Crystal; Symmetry; Theory; ΔH_f [eV atom⁻¹]
InAl3B2P6; P3m1; r2SCAN+D4; -0.3